DFT results

When Mn4Al3Si (P4/mmm, no. 123) (biaxially strained by +2.25% in the (001) plane) is calculated with SCAN+rVV10, the net magnetic moment μ is 1.06 μ_B/atom.

When Sb2CrO2Te3 (I4/mmm, no. 139) (using the Sb2CrO2Se3 cell parameters) is calculated with DFT-PBEsol, the net magnetic moment μ is 0.35 μ_B/atom.

We ran r2SCAN+SOC on VZnGa2 (P4/mmm, no. 123) and found that its net magnetic moment μ is 0.29 μ_B/atom.

We ran LDA (VWN) on InNi2Sn (P4/mmm, no. 123) (using the PdNi2Sn cell parameters) and found that its net magnetic moment μ is 0.00 μ_B/atom.